NiCo2Se4 [No. 227] (spin-orbit: if heavy) was studied in r2SCAN, where its phonon-limited resistivity at 300 K along the most conductive direction (r2SCAN, with any spin-orbit correction) equals 45.85 μΩ cm, its resistivity anisotropy ρ_max/ρ_min (r2SCAN, with any spin-orbit correction) equals 1.00, its phonon contribution to the resistivity at 77 K from Ziman's formula with the r2SCAN functional and any spin-orbit coupling (SOC) correction equals 5.95 μΩ cm, its r2SCAN phonon-limited temperature coefficient of resistivity α at 300 K with any correction for spin-orbit coupling equals 0.376 % per K, its Drude scattering time τ at 300 K equals 18.1 fs and its r2SCAN plasma frequency equals 2.43 eV.
ScO [Pmmn] was studied in r2SCAN, where its phonon-limited resistivity at 300 K along the most conductive direction (r2SCAN, with any spin-orbit correction) equals 24.88 μΩ cm.
Within r2SCAN, Sc3SiS2 [Immm] (spin-orbit: if heavy) is found to have a phonon-limited resistivity at 300 K along the most conductive direction (r2SCAN, with any spin-orbit correction) of 15.46 μΩ cm, a resistivity anisotropy ρ_max/ρ_min (r2SCAN, with any spin-orbit correction) of 1.20, a phonon contribution to the resistivity at 77 K from Ziman's formula with the r2SCAN functional and any spin-orbit coupling (SOC) correction of 1.55 μΩ cm, a r2SCAN phonon-limited temperature coefficient of resistivity α at 300 K with any correction for spin-orbit coupling of 0.401 % per K, a Drude relaxation time at 300 K (r2SCAN, with any spin-orbit correction) of 16.2 fs and a r2SCAN plasma frequency of 4.18 eV.
Within r2SCAN, YZr2N3 [No. 139] is found to have a phonon-limited resistivity at 300 K along the most conductive direction (r2SCAN, with any spin-orbit correction) of 21.05 μΩ cm.